Calculated properties

At the r2SCAN level, tetragonal Fe1 Ru2 V3 (P4/mmm) shows a site-resolved magnetic moment (Fe) of 2.29 μB and a site-resolved magnetic moment (Ru) of 0.14 μB.

At the r2SCAN level, tetragonal Cu1 Pd1 Sb2 Sr1 (I-4m2) shows an average Bader volume per Sr atom of 19.9 Å^3, an average Bader volume per Pd atom of 22.3 Å^3, an average Bader volume per Cu atom of 16.4 Å^3 and an average Bader volume per Sb atom of 28.9 Å^3.